Computed values

compound  case  method  remark  distance of closest approach at 1 eV [Å]  distance of closest approach at 3 eV [Å]  distance of closest approach at 10 eV [Å]  distance of closest approach at 30 eV [Å]  distance of closest approach at 100 eV [Å]  distance of closest approach at 300 eV [Å]
neon–titanium neutral-atom pair in isolation  lowest electronic state found, head-on collision, vs. center-of-mass energy  scalar-relativistic LDA  not checked against measurements  1.785  1.570  1.324  1.088  0.803  0.586